[r2SCAN+rVV10] shorted KNbO₃-based FeCAP (P4mm phase, (001) orientation) with Ag(001) electrodes, 17 cation planes thick, ending in NbO2, fcc Ag strained to fit the film, started as one domain, polarity named as it started, planes counted from the interface that the polarization points away from (remark: not checked against measurements; the film split into two opposed domains, so its polarization and field are only means): mean QTAIM charge of the cations in cation plane 13 = 2.80 e, mean QTAIM charge of the cations in cation plane 14 = 0.83 e, mean QTAIM charge of the cations in cation plane 15 = 2.79 e, mean QTAIM charge of the cations in cation plane 16 = 0.83 e, mean QTAIM charge of the cations in cation plane 17 = 2.68 e
[r2SCAN+rVV10] RuAl(001)/PbTiO₃(001)/RuAl(001) capacitor (P4mm film, Ru-terminated electrodes) under short-circuit boundary conditions, 16 cation planes thick, ending in TiO2 below and PbO above, CsCl-type RuAl strained to fit the film, abrupt single-domain model, polarized toward the top interface, planes counted from the interface that the polarization points away from (remark: not checked against measurements; the electrode is strained by up to 8.0%): mean QTAIM charge of the cations in cation plane 13 = 2.29 e, mean QTAIM charge of the cations in cation plane 14 = 1.43 e, mean QTAIM charge of the cations in cation plane 15 = 2.28 e, mean QTAIM charge of the cations in cation plane 16 = 1.00 e